Calculated properties

orthorhombic In2Cd2Zn3S8 in F222, no. 22, -1.2% equibiaxial strain in (001) | HSEsol | calculated direct band gap 2.318 eV | E(ε) − E(0) 1.471 meV/atom | average in-plane stress (tensile positive) -0.885 GPa
trigonal Zr3S5Te in P31m, no. 157 | r2SCAN+rVV10 | formation energy -1.73 eV per atom
tetragonal SnMgZr4 in I422, no. 97 | r²SCAN | density 6.193 g cm⁻³ | mean distance to the closest neighbouring atom 2.867 Å | cell length a 6.965 Å | cell length c 5.615 Å | mean distance d_avg of the 10 nearest atoms from the Mg site 2.970 Å
monoclinic HgSbO2F in P2_1/m, no. 11, same cell size and shape as CdSbO2F | r2SCAN+rVV10 | minimum optical phonon frequency ω_min at the Γ point (imaginary modes negative) 54.85 1/cm
cubic NiRhAs in F-43m, no. 216 | vdW-DF3-opt1 | calculated bandgap energy 0.00 eV
orthorhombic ZrSr2O4 in Pbam, no. 55 | G0W0+BSE | n at 589 nm including e–h interaction 2.072
HfWO4 in I41md | GGA-PBEsol (remark: without LO-TO splitting) | ω_max(Γ) 725 1/cm
orthorhombic Be2C3 in Pnnm, no. 58 | MACE-MPA-0+D3(BJ) (machine-learned potential) (remark: doubtful: it relaxed to a cell whose proportions differ from the given one's by over 8%) | compression modulus 164 GPa